Simulation summary

Within DFT (r2SCAN), the H<sub>i</sub> defect in zirconium (space group P6<sub>3</sub>/mmc) (a further low-energy defect structure, 6 Zr adjacent to the H atom, which lies 2.27 Å from the closest ideal Zr site) is found to have a shortest H-Zr interatomic distance of 2.30 Å.